DFT results

* hexagonal SrAgBi [#187]: MS-PBEl formation energy per atom -0.61 eV per atom